At the r2SCAN+rVV10 level, ordered Rb<sub>0.5</sub>Cs<sub>2.5</sub>P (P3m1) (remark: doubtful: it includes the strain energy of another functional's geometry) shows an E<sub>f</sub> of -0.3 eV per atom.
At the RPA@r2SCAN level, GaAl<sub>2</sub>Pd<sub>3</sub>O<sub>6</sub> (C2/m) shows an E<sub>f</sub> of -2.0 eV per atom.
According to SevenNet-l3i5 (machine-learned potential), Ag<sub>3</sub>Pt<sub>2</sub> (Immm) has an E<sub>f</sub> of 0.0 eV per atom.
At the revTPSS level, mercury indium selenide (P-42m) shows an E<sub>f</sub> of -0.4 eV per atom.
At the vdW-DF-C09 level, Mo<sub>2</sub>CrK<sub>3</sub>O<sub>6</sub> (C2/m) (remark: not the ground state; doubtful: it includes the strain energy of another functional's geometry) shows an E<sub>f</sub> of -1.9 eV per atom.
According to r2SCAN+D3(BJ)-ATM, ZrBaSb<sub>2</sub>O<sub>8</sub> (P-3m1) has an E<sub>f</sub> of -2.2 eV per atom.
According to AM05, HfSnGe<sub>2</sub> (P3m1) (remark: doubtful: it includes the strain energy of another functional's geometry) has an E<sub>f</sub> of 0.3 eV per atom.
According to PBEsol+SOC, Y2PdGa (P4/mmm) (remark: doubtful: it includes the strain energy of another functional's geometry) has an E<sub>f</sub> of -0.7 eV per atom.
At the PET-OMat-S (machine-learned potential) level, VTaSiC<sub>3</sub> (P3m1) shows an E<sub>f</sub> of 0.1 eV per atom.
According to DFT (PBEsol), Cu<sub>2</sub>RuW (Ama2) has an E<sub>f</sub> of 0.2 eV per atom.
According to rMS-RPBEl, InGaPBi (P3m1) has an E<sub>f</sub> of -0.1 eV per atom.
At the r2SCAN meta-GGA level, Mo<sub>8</sub>Ta (I4/mmm) shows an E<sub>f</sub> of -0.1 eV per atom.